At the hybrid DFT (HSE06) level, near-interface H interstitial in the o-Hf0.5Zr0.5O2(100)/a-Al2O3 stack (2.1 Å into the amorphous Al2O3 from interface 2, bonded to 1 O at charge +1, bonded to 1 Al at charge -1, Fermi level at the VBM of orthorhombic Hf0.5Zr0.5O2, against H2 molecules) (remark: one site in one model; not checked against measurements) shows a ΔEf, charge state +1 of -3.30 eV, a ΔEf, charge state 0 of 2.44 eV and a ΔEf, charge state -1 of 4.60 eV.
At the r²SCAN ΔSCF on r²SCAN+rVV10 geometries level, an In atom (in C2H6In; bonded to 2 C, and to 2 F of the surface) of reacted InMe3 (split into C2H6In (on Al and F) and CH3 (on Al)) on AlN(0001) with 3/4 ML of F (1 ML = one per top-layer Al atom) (adsorbed at a surface density of 1.00 × 10¹⁴ per cm²) (remark: not checked against measurements; the slab has an unscreened polarization field; other products may be lower) shows a XPS chemical shift of In 3d5/2 referenced to In bound to 3 C in gaseous In(CH3)3 of 1.35 eV, a ΔEIS(In 3d5/2) relative to In bonded to 3 C in gaseous InMe3 of 2.24 eV and a final-state term of the In 3d5/2 CLS (total minus initial-state part) relative to In bonded to 3 C in gaseous InMe3 of -0.89 eV.
At the B2GP-PLYP-D3(BJ)//ωB97X-D3(BJ) level, gaseous Mn(CO)3 (name: tricarbonylmanganese) (remark: not checked against measurements; spin-contaminated; this method's vertical and adiabatic electronic energies are in an impossible order, so at least one is poor) shows a VEA of 1.08 eV.
According to HSE06 on r²SCAN geometries, a Ga atom (neighbours O at 1.88, 1.94, 1.96 and 2.11 Å; H at 1.59 Å; nearest metal Ga at 2.88 Å; 1.59 Å from the defect) at an O vacancy holding one H (charge -1; as H on metal; the missing O was bonded to 3 Ga; nearest metals Ga at 1.5 Å, Ga at 1.7 Å, Ga at 2.0 Å, Ga at 3.1 Å and Ga at 3.3 Å) in a-Ga2O3 (remark: such values missed their lab check; a learned potential made the glass; metals trap two of the electrons) has a quadrupole interaction constant C_Q of the ⁷¹Ga nucleus of -22.0 MHz and an electric field gradient asymmetry parameter of 0.27.
According to DFT (r2SCAN), an O atom (bonded to 1 In, 1 Ga and 2 Zn; 3.69 Å from the defect) at an O vacancy (charge +2; the missing O was bonded to 2 In, 1 Ga and 1 Zn; nearest metals Zn at 2.2 Å, In at 2.3 Å, In at 2.3 Å, Ga at 2.9 Å and Ga at 3.2 Å) in amorphous In-Ga-Zn oxide (In:Ga:Zn = 1:3:2) (remark: such values missed their lab check; a learned potential made the glass) has a nuclear quadrupole coupling constant C_Q of ¹⁷O of 3.21 MHz and an electric field gradient asymmetry parameter of 0.41.
At the PBEsol on HSE06 geometries level, a Zr substitutional on Hf adjacent to a La substitutional on Hf in monoclinic hafnium oxide (P21/c) (charge +2, spin 3/2, about C1 symmetry, nucleus: O with 1 O at 2.10 Å and 4 Hf at 2.20 to 2.45 Å, 8.04 Å from the atom with the most spin) shows a ¹⁷O A_iso of -17.6 MHz, a ¹⁷O dipolar hyperfine coupling T (A∥ = a_iso + 2T) of -20.1 MHz, a ¹⁷O quadrupolar coupling constant CQ of -5.57 MHz and a spin density integrated over the atom's Voronoi cell of 0.384 electrons.
According to ωB97X-D3(BJ), the gas-phase ligand exchange PtH(CH3)2Cp + BH3 → PtH2(CH3)Cp + BH2CH3 has a r(Pt–H) for the bond formed in the first product of 1.54 Å, a first-product Mayer bond order for the newly created Pt–H bond of 0.88, a Hirshfeld atomic charge of platinum in product 1 of 0.34 e, a r(B–C) for the bond formed in the second product of 1.56 Å, a B-C Mayer BO (bond formed, product 2) of 1.16 and a B Hirshfeld charge (product 2) of 0.18 e.
At the hybrid DFT (HSE06) level, a P substitutional on Se in orthorhombic antimony selenide (Wyckoff 4c, CN = 3 (Sb), d_avg = 2.87 Å) (remark: not checked against measurements) shows a most positive stable charge of 1 e and a q_min (lowest stable charge state) of -1 e.
According to ωB97M(2) with measured sublimation enthalpies and rev-vdW-DF2's formation energy of the solid, the reaction Ti(C6H6)2(g) + 2 SiCl4(g) + 7 H2(g) → TiSi2(s) + C6H6(g) + 3 C2H4(g) + 8 HCl(g) (remark: the same calculation in ωB97M-V missed its lab check) has a reaction enthalpy ΔH at T = 298 K of 4.97 eV.
According to DD-r²SCAN, the Sb vacancy adjacent to a Si substitutional on Sb in gallium antimonide (lowest-energy structure taken separately for each charge) (remark: one charge would lose its carrier to a band; not checked against measurements) has a charge-state transition level (2+/0) referenced to the VBM of -0.04 eV, a ∂(ε(+2/0) − E_VBM)/∂P of -131 meV/GPa and a pressure derivative of the (+2/0) level depth below the conduction-band minimum of 276 meV/GPa.
According to ωB97M-V//r²SCAN+rVV10, AsH3 adsorbed at the hydroxylated (111) facet of bixbyite-structured In2O3 bearing 3.4 bridging OH groups per nm² (not dissociated, surface concentration 0.56E14 cm-2) (remark: not checked against measurements) has an adsorption energy E_ads (negative = exothermic) of -0.53 eV.
At the rev-vdW-DF2 level, the reaction Ni(dmap)2* → Ni(CH3N(CH3)CH2C(CH3)O)(dmap)* + H* on Al/Ni-terminated NiAl(110) precovered with 1.2 dmap per nm² (1.64 nm² cell, dmap: 1-dimethylamino-2-propoxide) (remark: this method missed its lab check on clean surfaces' barriers; the layer has a lower arrangement that the search missed; the search may have missed a lower arrangement of the layer) shows an ETS − EIS, with the adsorbed reactant as initial state of 1.43 eV.
According to r²SCAN+rVV10, Sc adatom on freestanding h-BN (monolayer) with a four-atom pore, made by removing one N and its three neighbours, with each of the 6 rim atoms capped by a single H (remark: not checked against measurements; a lower state that displaces an atom of the sheet isn't counted) has an energy barrier for passing through the monolayer from its lowest-energy site of 0.83 eV.
At the optB86b-vdW on r²SCAN geometries level, a Ga substitutional on C in tantalum hemicarbide (P-3m1) (remark: not checked against measurements) shows a solution energy of Ga relative to bulk Ga and diamond of 5.57 eV.
At the ωB97M-V/SMD//B3LYP-D4 level, the breaking of the Si-N bond by F⁻(aq) in silicon nitride modeled as the cluster Si(NH2)2(OH)-NH2 (with 3 extra explicit water molecules and 1 M etchant, via an associative route) (remark: this method missed its lab check) shows a ΔG(separated reactants → adduct IM3) at 25 °C of 34.9 kJ mol⁻¹.
According to r²SCAN+rVV10, the reaction Se-Se + CH3OH → Se-OCH3 + H-Se of one molecule with one Se-Se bond in amorphous GeSe2 (at the bond with the lowest transition state found) (remark: barely checked against measurements; a learned potential made the glass; probably about 0.2 eV too low, to judge by coupled cluster on molecules; a higher saddle may lie on the way) has a transition-state energy above the molecule's lowest state beside the bond of 1.69 eV.
According to RPBE ΔSCF on r²SCAN+rVV10 geometries, a C atom (bonded to 3 H and C) of intact adsorbed BuOH on clean Co(0001) surface (adsorbed at a surface density of 1.19 × 10¹⁴ per cm²) (remark: its lab check passed, but had no case like this; the hole is probably overscreened in this small cell) has a binding energy of the C 1s photoemission line (zero at the Fermi level, calibrated using one measured line) of 284.83 eV.
According to hybrid DFT (HSE06), an interstitial Fe atom in α-quartz germanium dioxide (P3121) has a nearest-neighbour Fe–O distance, charge state +3 of 2.01 Å, a nearest-neighbour Fe–O distance, charge state +2 of 2.00 Å and a nearest-neighbour Fe–O distance, charge state 0 of 1.87 Å.
At the DFT (r2SCAN) level, Ni diffusing interstitially in vanadium nitride (P-6m2) (remark: not checked against measurements) shows an energy barrier for migration parallel to [001] of 2.88 eV, an activation energy for migration in three dimensions of 3.04 eV and a solution energy at the highest saddle point, relative to bulk Ni of 10.32 eV.
According to harmonic transition-state theory on rev-vdW-DF2, SiOC(CH3)(CHC(CH3)(O))* → acac* + Si* on the Ir(100) surface (acac: acetylacetonate) (remark: this method missed its lab check on barriers; the barrier may be too low, as DFT didn't follow the whole path) has a log10 of the forward rate constant in s⁻¹ at 200 °C of 7.0, a log10 of the forward rate constant in s⁻¹ at 300 °C of 8.0, a log10 of the forward rate constant in s⁻¹ at 400 °C of 8.7 and a log10(k_rev/s⁻¹) at 300 °C, per site at unit coverages of 6.0.
According to HISS, interstitial-type H defect near the boundary of non-crystalline Y2O3 on non-crystalline SiO2 (on the a-Y2O3 side, 3.8 Å from interface 1, bonds: 1 O at charge +2, 3 Y at charge -1) (remark: one site in one model; shallow levels aren't counted; includes a wider rearrangement of the stack; a charge may be bound only by the small cell; its depth differs with its charge) has a stable defect charge at EF − EV = 0, with EV that of a-Y2O3 of 2 e and a stable charge q with the Fermi energy at the amorphous Y2O3 conduction-band edge of -1 e.
At the r²SCAN+rVV10 level, the reaction PH3(g) → PH2* + H* (dissociative adsorption) at two top atoms that face each other across a trough (bare Si and bare Si) on otherwise H-passivated Si(110) surface (1.25 nm² surface cell) (remark: this method missed its lab check on barriers; no saddle was found; the barrier from the intact adsorbed state is unknown) shows an Ea from the start of the path of 0.00 eV.
According to DFT (r2SCAN), an O atom (bonded to 1 In and 3 Zn; 3.06 Å from the defect) at an O vacancy (charge 0; the missing O was bonded to 3 In; nearest metals In at 2.0 Å, In at 2.3 Å, In at 2.6 Å, Zn at 3.2 Å and Zn at 3.3 Å) in amorphous In-Zn oxide (In:Zn = 1:1) (remark: such values missed their lab check; a learned potential made the glass; it may ionize in a larger cell) has a nuclear quadrupole coupling constant C_Q of ¹⁷O of -2.43 MHz and an electric field gradient asymmetry parameter of 0.28.
At the DFT (r2SCAN) level, an In atom (with a share of the trapped electrons; neighbours O at 2.08, 2.12, 2.17, 2.26 and 2.28 Å; nearest metal In at 2.71 Å; 2.68 Å from the defect) at interstitial H (charge -1; as a hydroxyl; nearest metals In at 2.4 Å, Ga at 2.6 Å, In at 2.6 Å, In at 2.7 Å and In at 2.8 Å) in non-crystalline In-Ga oxide of metal composition In:Ga = 3:1 (remark: such values missed their lab check, which had only other elements; a learned potential made the glass; it may ionize in a larger cell; metals trap two of the electrons, and in HSE06 such forms are almost never as stable as charge +1) shows an indium-115 quadrupolar coupling C_Q of -192 MHz and an electric field gradient asymmetry parameter of 0.31.